r²SCAN run on NaPt8 [C2/m, monoclinic], (111)-oriented surface finished: work function = 4.6 eV
LDA run on Rh3SnGe2 [P6/mmm, hexagonal], (0001)-oriented surface finished: work function = 4.8 eV
r²SCAN run on Tl2Hf4N3 [P-3m1, trigonal], (0001)-oriented surface finished: work function = 4.3 eV
r²SCAN run on Ni2Si [Pnma], (210) surface, no spin finished: work function = 5.0 eV [expt.: Ni2Si (Pnma): work function 4.94 eV]
r²SCAN run on ThNiGe2 [Cmcm, orthorhombic], (111)-oriented surface, spin-restricted finished: work function = 4.0 eV
r²SCAN run on HfTaB3 [Cmcm, orthorhombic], (131)-oriented surface finished: work function = 4.3 eV
r²SCAN run on Ra9Pd6O2 [R-3], (10-11) surface finished: work function = 2.4 eV
r²SCAN run on Ti2NbAl3 [Cmmm, orthorhombic], (131)-oriented surface finished: work function = 4.5 eV
r²SCAN run on CuBe3 [P63/mmc, hexagonal], (10-10)-oriented surface finished: work function = 4.7 eV
r²SCAN run on Co5Ge [P-3m1, trigonal], (01-11)-oriented surface finished: work function = 4.4 eV
r²SCAN run on LaCrSi2 [Cmcm, orthorhombic], (111)-oriented surface finished: work function = 3.5 eV
PBEsol run on ZrRuB [Pmma], (311) surface finished: work function = 4.1 eV
r²SCAN run on PrNi2Sb2 [P4/nmm, tetragonal], (101)-oriented surface, spin-restricted finished: work function = 3.4 eV
LDA run on HgSc2Hf2N3 [P63/mmc, hexagonal], (10-10)-oriented surface finished: work function = 3.8 eV
r²SCAN run on RaCoAl4 [Pmma], (001) surface, no spin finished: work function = 1.7 eV
r²SCAN run on WGa2 [Cmcm], (111) surface finished: work function = 4.6 eV